MgZr6Al (P4/mmm) by r2SCAN meta-GGA => volume 21.7 A^3/atom
rhombohedral AgSe$_6$Sn$_3$ (R3) by r2SCAN+rVV10 => CIELAB lightness L* 68, color coordinate a* -3, CIELAB b* 0.00, CIE 1976 a,b chroma 3
K2SnF4 (Fdd2) by r2SCAN shifted to the HSE06 gap => a-axis refractive index at 589 nm 1.60, index of refraction along b at a wavelength of 589 nm 1.60, c-axis refractive index at 589 nm 1.56
tetragonal B$_2$BaC$_2$ (I4/mcm) by r2SCAN meta-GGA => B$_0$ 127 GPa